| crystal | space group | method | result |
|---|---|---|---|
| barium platinum copper antimonide Ba2Pt3CuSb4 | P-4m2 | r2SCAN | bare conduction-electron plasma energy E_p 3.92 eV; lowest bare plasma energy over all polarisations 2.51 eV; lowest plasmon excitation energy 12.42 eV; opaque-surface solar absorptance α_sol 46 %; fraction of daylight transmitted by a 10-nm-thick film 40 %; hyperbolic window width 0.00 eV |
| lanthanum chromium germanide LaCrGe3 | P63/mmc | r2SCAN | Bader volume averaged over La sites 21.3 Å^3; Bader volume averaged over Cr sites 12.4 Å^3; Bader volume averaged over Ge sites 21.8 Å^3 |